| formula | space group | system | theory | result |
|---|---|---|---|---|
| Ag2ZnSiTe4 | I-42m | Ge substituting for Si, 1 in 5 | r2SCAN | cell parameter a 6.095 Å; c-axis length 12.96 Å; doped-site bond distance d_avg, averaged over the 4 nearest neighbours 2.631 Å; per-atom volume change ΔV/V0 0.454 % |
| indium gallium aluminum phosphide In4Ga2AlP7 | #160 | - | r2SCAN+rVV10 | calculated largest gap near EF 1.160 eV; calculated energy gap between occupied and unoccupied states 1.160 eV |
| intermetallic Ni2In3 | #164 | (11-20) surface, d_slab = 8.7 Å | AM05 | average DOS within approximately ±0.2 eV of the Fermi level 0.478 states/eV per atom |
| hafnium tin sulfide HfSn2S6 | - | 2D sheet | sX-LDA | ionization potential 7.5 eV |